Computed values

* tungsten diarsenide (WAs2) (C2/m, No. 12), bromine at the arsenic position (6-fold site), 8.33% Br substitution: r²SCAN lattice constant a 9.318 Å, lattice constant b 3.410 Å, lattice constant c 7.715 Å, mean distance from the doped site to its 6 nearest neighbours 2.845 Å, change in volume per atom 3.762 %
* WC-type molybdenum monocarbide, lithium at the molybdenum position, 1 in every 18 substituted: r²SCAN lattice constant a 2.918 Å, lattice constant c 2.801 Å, mean distance from the doped site to its 6 nearest neighbours 2.288 Å, change in volume per atom -0.146 %
* Ta2Nb2W7Mo (P3m1, No. 156), hafnium at the niobium position (14-fold site), 1 in every 6 substituted: r²SCAN lattice constant a 4.540 Å, lattice constant c 11.10 Å, mean distance from the doped site to its 14 nearest neighbours 2.983 Å, change in volume per atom 0.334 %
* La8AgCu2 (C2/m, No. 12): r²SCAN lattice constant a 18.88 Å, lattice constant b 5.278 Å, lattice constant c 7.131 Å, density 6.622 g/cm³, mean distance to the nearest neighbour 2.968 Å, β of the conventional cell 108.2 °
* Mg2RhGa (P63/mmc, No. 194), silicon at the gallium position, 1 in every 8 substituted: r²SCAN lattice constant a 4.287 Å, lattice constant c 8.751 Å, mean distance from the doped site to its 3 nearest neighbours 2.374 Å, change in volume per atom -0.456 %
* PbBrI (R-3m, No. 166): r²SCAN+D3(BJ) lattice constant a 4.514 Å, lattice constant c 39.94 Å
* ScIrNiIn (F-43m, No. 216): r²SCAN lattice constant a 6.362 Å
* CuBiO2 (Immm, No. 71): r²SCAN lattice constant a 4.001 Å, lattice constant b 5.912 Å, lattice constant c 11.15 Å
* MgSnO2 (Ama2, No. 40): HSE06 lattice constant a 8.141 Å, lattice constant b 7.315 Å, lattice constant c 9.336 Å
* Rh2NiZn3 (P4/mmm, No. 123): r²SCAN lattice constant a 2.964 Å, lattice constant c 8.734 Å, density 9.967 g/cm³, mean distance to the nearest neighbour 2.537 Å, mean distance from Ni to its 8 nearest neighbours 2.500 Å
* SrMg6Ge2 (P4/mmm, No. 123), bismuth at the germanium position, 1 in every 8 substituted: r²SCAN lattice constant a 4.499 Å, lattice constant c 10.49 Å, mean distance from the doped site to its 5 nearest neighbours 2.940 Å, change in volume per atom 2.266 %
* Sc10Ga3Sb3 (P-62m, No. 189): r²SCAN lattice constant a 8.205 Å, lattice constant c 6.009 Å
* Cd3Zn5S2Te6 (Cm, No. 8), gold at the cadmium position (next to 1 S and 3 Te), 1 in every 6 substituted: r²SCAN lattice constant a 29.30 Å, lattice constant b 4.253 Å, lattice constant c 7.489 Å, mean distance from the doped site to its 4 nearest neighbours 2.647 Å, change in volume per atom -1.148 %
* K2ZrTaO6 (Fm-3m, No. 225), tin at the zirconium position, 1 in every 4 substituted: r²SCAN lattice constant a 8.151 Å, mean distance from the doped site to its 6 nearest neighbours 2.078 Å, change in volume per atom -0.830 %
* HfTaGe (I4/mmm, No. 139), zirconium at the hafnium position, 25% Zr substitution: r²SCAN lattice constant a 3.857 Å, lattice constant c 14.78 Å, mean distance from the doped site to its 5 nearest neighbours 2.794 Å, change in volume per atom 0.614 %
* In3Ga3S2Te4 (Cm, No. 8), zinc at the gallium position (site 2 of 3), 1 in every 9 substituted: r²SCAN+D3(BJ) lattice constant a 18.72 Å, lattice constant b 4.019 Å, lattice constant c 10.26 Å, mean distance from the doped site to its 4 nearest neighbours 2.521 Å, change in volume per atom -0.949 %